Computed values

| crystal | symmetry | case | method | result |
|---|---|---|---|---|
| orthorhombic cobalt germanide (CoGe2) | Cmce, no. 64 | applied [001]–[100] shear of +3.6% | HSE06 hybrid DFT | mean density of states in a window of roughly ±0.4 eV centred on E_F 0.264 states/eV per atom; strain energy 3.966 meV/atom; σ_shear 2.531 GPa |
| Mg2Zn2SnSiO8 | C2/m | - | r2SCAN meta-GGA | average distance from the Si site to its 6 nearest neighbors 1.843 Å |
| rhombohedral ordered Sr0.5Ca0.5Te | R-3m, no. 166 | - | DFT (PBEsol) | theoretical E_g 1.43 eV |
| Be2Mg3Se5 | R3m | - | MACE-MPA-0 (machine-learned potential) | bulk modulus K 57 GPa |
| TiNbNi2Zn2 | P-3m1 | - | r2SCAN meta-GGA | cell volume per atom 13.4 Å^3/atom |
| tetragonal CaGeN | P4/nmm, no. 129 | - | DFT (PBEsol) | electrical resistivity at 300 K 18.4 uOhm cm |
| tetragonal ordered Mg0.5Zn0.5Y | P4/mmm, no. 123 | - | HSE06 hybrid DFT | enthalpy of formation -0.27 eV atom⁻¹ |
| monoclinic lutetium telluride (Lu2Te3) | P21/m, no. 11 | - | DFT (PBEsol) | enthalpy of formation -1.26 eV atom⁻¹ |